We ran DFT-HSE06 on CaRu2Ge2 in I4/mmm and found that its density of states within about 0.2 eV of the Fermi level is 0.224 states/eV per atom.

When Ta2MoCo in P4/mmm is calculated with DFT-PBEsol, the density of states within about 0.2 eV of the Fermi level is 0.785 states/eV per atom and the mean Fermi velocity is 3.373 10⁵ m/s.

When TiTaN2 in Pmmn is calculated with DFT (LDA), the density of states within about 0.2 eV of the Fermi level is 0.393 states/eV per atom.

We ran WC on Pt5Au in P-62m and found that its density of states within about 0.2 eV of the Fermi level is 1.699 states/eV per atom.

We ran WC on BaCdTe2 in I-4m2 (fixed BaCuTe2 cell) and found that its density of states within about 0.2 eV of the Fermi level is 0.172 states/eV per atom and its mean Fermi velocity is 5.320 10⁵ m/s.

When ZrTa2C in Cmmm (+2% biaxial strain in the (001) plane, other dimensions held) is calculated with r2SCAN+SOC, the density of states within about 0.2 eV of the Fermi level is 0.610 states/eV per atom, the mean Fermi velocity is 3.466 10⁵ m/s, the energy relative to the unstrained cell is 18.52 meV/atom and the mean in-plane stress, positive in tension is 8.718 GPa.

When 3R-TaS2 in R3m (biaxial ε∥ = +2%, (0001) plane) is calculated with HSEsol, the density of states within about 0.2 eV of the Fermi level is 0.653 states/eV per atom and the mean Fermi velocity is 3.134 10⁵ m/s.

When VNbWC3 in I4mm (+1.5% [100] uniaxial strain, lateral dimensions fixed) is calculated with vdW-DF-C09, the density of states within about 0.2 eV of the Fermi level is 0.478 states/eV per atom.

When WC-type MoP ([11-20]–[0001] shear strain: +1.2%) is calculated with DFT-r2SCAN, the density of states within about 0.2 eV of the Fermi level is 0.376 states/eV per atom, the mean Fermi velocity is 6.362 10⁵ m/s, the energy relative to the unstrained cell is 1.116 meV/atom and the shear stress is 2.082 GPa.

We ran DFT-r2SCAN on AgCu6Si in P-6m2 and found that its density of states within about 0.2 eV of the Fermi level is 0.275 states/eV per atom.

When Hf2ZrN in Immm is calculated with N12, the density of states within about 0.2 eV of the Fermi level is 0.659 states/eV per atom and the mean Fermi velocity is 3.134 10⁵ m/s.

We ran DFT-HSE06 on WC-type TaAs and found that its density of states within about 0.2 eV of the Fermi level is 0.110 states/eV per atom.

We ran optB88-vdW on MnFeNi in Imm2 (remark: doubtful: the run may have ended in a false, metastable or unconverged electronic or spin state) and found that its density of states within about 0.2 eV of the Fermi level is 1.540 states/eV per atom, its mean Fermi velocity is 2.123 10⁵ m/s, its spin polarisation near the Fermi level is 0.21 % and its largest spin moment on one atom is 0.246 μB.

When CoCuAl in I4mm (ε_[110] = -3.6%, uniaxial) is calculated with DFT-r2SCAN, the density of states within about 0.2 eV of the Fermi level is 0.468 states/eV per atom, the mean Fermi velocity is 4.098 10⁵ m/s, the Drude plasma energy (mean over directions) is 4.647 eV, the resistivity times mean free path, ρλ (mean over directions) is 11.02 10⁻¹⁶ Ω m², the energy relative to the unstrained cell is 10.13 meV/atom and the uniaxial stress, positive in tension is -7.495 GPa.

When Be in P63/mmc ([0001]–[11-20] shear strain: +1.8%) is calculated with DFT-r2SCAN, the density of states within about 0.2 eV of the Fermi level is 0.066 states/eV per atom, the Drude plasma energy (mean over directions) is 5.972 eV, the resistivity times mean free path, ρλ (mean over directions) is 18.71 10⁻¹⁶ Ω m², the energy relative to the unstrained cell is 1.442 meV/atom and the shear stress is 3.244 GPa.

When HfLu2Au in P4/mmm is calculated with DFT-r2SCAN, the density of states within about 0.2 eV of the Fermi level is 0.821 states/eV per atom and the mean Fermi velocity is 3.536 10⁵ m/s.

When HfNi5 in Cmmm (biaxial ε∥ = +3%, (100) plane) is calculated with DFT-PBEsol (remark: doubtful: the average over energy may be far from the value at the Fermi level itself, and can even change the other way), the density of states within about 0.2 eV of the Fermi level is 1.045 states/eV per atom.

We ran DFT-r2SCAN on NiB in P63/mmc and found that its density of states within about 0.2 eV of the Fermi level is 0.531 states/eV per atom, its mean Fermi velocity is 4.060 10⁵ m/s, its Drude plasma energy (mean over directions) is 6.261 eV, its Drude plasma energy (in the basal plane) is 6.367 eV, its Drude plasma energy (along c) is 6.043 eV and its resistivity times mean free path, ρλ (mean over directions) is 7.083 10⁻¹⁶ Ω m².

When ordered Mg0.4Zn0.6Te in I4/mmm is calculated with r2SCAN+D3(BJ)-ATM, the density of states within about 0.2 eV of the Fermi level is 0.300 states/eV per atom.

We ran HSE12 on TiNbCN in P-3m1 (on the lattice of TiMoCN) and found that its density of states within about 0.2 eV of the Fermi level is 0.214 states/eV per atom.

When NbPt in Pmma is calculated with DFT-PBEsol, the density of states within about 0.2 eV of the Fermi level is 0.835 states/eV per atom and the mean Fermi velocity is 4.137 10⁵ m/s.

We ran DFT-PBEsol on Hf2InB2 in Cmmm and found that its density of states within about 0.2 eV of the Fermi level is 0.308 states/eV per atom, its shear modulus (Hill average) is 84.92 GPa, its Young's modulus (Hill average) is 207.6 GPa, its Drude plasma energy (mean over directions) is 4.356 eV, its resistivity times mean free path, ρλ (mean over directions) is 16.01 10⁻¹⁶ Ω m² and its Poisson's ratio (Hill average) is 0.223.

When YZn2Ga2 in I4/mmm (external pressure of 1.5 GPa) is calculated with DFT-HSE06, the density of states within about 0.2 eV of the Fermi level is 0.165 states/eV per atom.

When LaCu3 in R-3m is calculated with DFT-HSE06, the density of states within about 0.2 eV of the Fermi level is 0.502 states/eV per atom and the mean Fermi velocity is 5.116 10⁵ m/s.

We ran DFT-r2SCAN on TiMoNiAl in F-43m and found that its density of states within about 0.2 eV of the Fermi level is 1.197 states/eV per atom, its mean Fermi velocity is 2.261 10⁵ m/s, its Drude plasma energy (mean over directions) is 4.175 eV and its resistivity times mean free path, ρλ (mean over directions) is 7.601 10⁻¹⁶ Ω m².

We ran r2SCAN+D3(BJ)-ATM on ScZrZn6 in P-6m2 (on the lattice of YZrZn6) and found that its density of states within about 0.2 eV of the Fermi level is 0.430 states/eV per atom.

We ran DFT-PBEsol on PdPt2Bi2 in R-3m (biaxial ε∥ = +2%, (0001) plane) and found that its density of states within about 0.2 eV of the Fermi level is 0.457 states/eV per atom, its energy relative to the unstrained cell is 8.260 meV/atom and its mean in-plane stress, positive in tension is 3.016 GPa.

When HfTiGe2Si2 in C2 is calculated with DFT-PBEsol, the density of states within about 0.2 eV of the Fermi level is 0.340 states/eV per atom, the shear modulus (Hill average) is 98.97 GPa, the Young's modulus (Hill average) is 239.2 GPa, the Drude plasma energy (mean over directions) is 5.300 eV, the resistivity times mean free path, ρλ (mean over directions) is 12.67 10⁻¹⁶ Ω m² and the Poisson's ratio (Hill average) is 0.208.

We ran DFT-PBEsol on CoSn4 in Ccce and found that its density of states within about 0.2 eV of the Fermi level is 0.403 states/eV per atom.

We ran DFT-PBEsol on D019 WCo3 (biaxial ε∥ = +1.5%, (10-10) plane) and found that its density of states within about 0.2 eV of the Fermi level is 0.745 states/eV per atom, its spin polarisation near the Fermi level is -4.16 %, its largest spin moment on one atom is 0.350 μB, its energy relative to the unstrained cell is 8.818 meV/atom and its mean in-plane stress, positive in tension is 8.437 GPa.

When Cu4SiP in R-3m is calculated with TM (remark: doubtful: the cell isn't fully relaxed), the density of states within about 0.2 eV of the Fermi level is 0.375 states/eV per atom.

When Heusler TiCu2Al (ε_[110] = +3%, uniaxial) is calculated with DFT-PBEsol, the density of states within about 0.2 eV of the Fermi level is 0.431 states/eV per atom, the mean Fermi velocity is 4.822 10⁵ m/s, the energy relative to the unstrained cell is 5.861 meV/atom and the uniaxial stress, positive in tension is 5.149 GPa.